Computed values

Within PET-MAD-S 1.6 (machine-learned potential), rock-salt PbSe in Fm-3m (-1% uniaxial strain along [001]) is found to have a strain energy per atom of 1.094 meV per atom and a stress along the uniaxial loading direction (positive for tension) of -1.177 GPa.

rock salt SrTe ((111)-plane biaxial strain: +3.6%, cell clamped out of plane) was studied in PBEsol, where its strain energy per atom equals 21.71 meV per atom and its avg. in-plane stress (+ = tension) equals 2.520 GPa.

Within PET-OMAD-S (machine-learned potential), GaP ((001) plane strained biaxially by -2.4%) is found to have a strain energy per atom of 9.332 meV per atom and an avg. in-plane stress (+ = tension) of -3.162 GPa.

GeSi3 in Fmm2 (uniaxially strained by +1% along [100]) was studied in RPBE, where its strain energy per atom equals 1.013 meV per atom and its stress along the uniaxial loading direction (positive for tension) equals 1.442 GPa.

Within PBEsol, CsO in Immm (+2.4% biaxial strain in the (001) plane) is found to have a strain energy per atom of 3.921 meV per atom and an avg. in-plane stress (+ = tension) of 1.142 GPa.

Within PET-OMat-S (machine-learned potential), fcc Ca in Fm-3m ((111) plane strained biaxially by -1%) is found to have a strain energy per atom of 1.054 meV per atom and an avg. in-plane stress (+ = tension) of -0.414 GPa.

Hf2Ge in I4/mcm ((001) plane strained biaxially by -2.4%) was studied in r2SCAN, where its strain energy per atom equals 22.41 meV per atom and its avg. in-plane stress (+ = tension) equals -7.997 GPa.

BN in P-6m2 ((0001)-plane biaxial strain: -3%, cell clamped out of plane) was studied in GFN1-xTB (tight binding), where its strain energy per atom equals 61.33 meV per atom and its avg. in-plane stress (+ = tension) equals -38.21 GPa.

InP ((111) plane strained biaxially by -1.5%) was studied in GFN1-xTB (tight binding), where its strain energy per atom equals 4.611 meV per atom and its avg. in-plane stress (+ = tension) equals -1.874 GPa.

AlAs ((110) plane strained biaxially by +1.5%) was studied in r²SCAN+D3(BJ), where its strain energy per atom equals 5.135 meV per atom and its avg. in-plane stress (+ = tension) equals 2.434 GPa.

Within LAK, GaAs ((001) plane strained biaxially by +3%) is found to have a strain energy per atom of 14.85 meV per atom and an avg. in-plane stress (+ = tension) of 3.215 GPa.

Within PET-OMAD-S (machine-learned potential), body-centered tetragonal In (+3% strain along the [100] axis, no transverse cell relaxation) (remark: doubtful) is found to have a strain energy per atom of 3.605 meV per atom and a stress along the uniaxial loading direction (positive for tension) of 1.436 GPa.

Within Stillinger-Weber (force field), ZnSe ((001)-plane biaxial strain: +1.5%, cell clamped out of plane) is found to have a strain energy per atom of 4.521 meV per atom and an avg. in-plane stress (+ = tension) of 2.107 GPa.

Rb2PtC2 in P-3m1 (+3% biaxial strain in the (0001) plane, other dimensions held) was studied in PBEsol, where its strain energy per atom equals 7.171 meV per atom and its avg. in-plane stress (+ = tension) equals 1.439 GPa.

Al2PSb in P3m1 ((0001) plane strained biaxially by -4.5%) was studied in PBEsol, where its strain energy per atom equals 48.17 meV per atom and its avg. in-plane stress (+ = tension) equals -7.181 GPa.

hcp Hf in P63/mmc (+1.5% shear strain between [0001] and [11-20]) was studied in PET-OMat-S (machine-learned potential), where its strain energy per atom equals 0.751 meV per atom and its σ_shear equals 0.748 GPa.

Within PET-OMAD-S (machine-learned potential), rock-salt TaC in Fm-3m (+0.8% biaxial strain in the (001) plane) is found to have a strain energy per atom of 3.097 meV per atom and an avg. in-plane stress (+ = tension) of 5.599 GPa.

CdTe (uniaxially strained by -1.5% along [001]) was studied in PET-OMat-S (machine-learned potential), where its strain energy per atom equals 0.475 meV per atom and its stress along the uniaxial loading direction (positive for tension) equals -0.293 GPa.

Within r2SCAN, zinc blende ZnS ((001) plane strained biaxially by +1.2%) is found to have a strain energy per atom of 1.541 meV per atom and an avg. in-plane stress (+ = tension) of 1.033 GPa.

Within PET-MAD-S 1.6 (machine-learned potential), Al2BAs3 in I-4m2 ((110) plane strained biaxially by -0.5%) is found to have a strain energy per atom of 0.551 meV per atom and an avg. in-plane stress (+ = tension) of -0.821 GPa.

Within WC, SrGaGeH in P3m1 ((0001)-plane biaxial strain: +1.5%, cell clamped out of plane) is found to have a strain energy per atom of 3.812 meV per atom and an avg. in-plane stress (+ = tension) of 2.421 GPa.

Within PET-OMAD-S (machine-learned potential), Si2GeSn in Pmm2 (+2.25% biaxial strain in the (001) plane, other dimensions held) is found to have a strain energy per atom of 10.65 meV per atom and an avg. in-plane stress (+ = tension) of 3.041 GPa.

zinc-blende BeS in F-43m (+1% uniaxial strain along [110]) was studied in LDA, where its strain energy per atom equals 0.749 meV per atom and its stress along the uniaxial loading direction (positive for tension) equals 1.726 GPa.

Ir ((001) plane strained biaxially by -1.5%) was studied in GFN1-xTB (tight binding), where its strain energy per atom equals 8.315 meV per atom and its avg. in-plane stress (+ = tension) equals -6.213 GPa.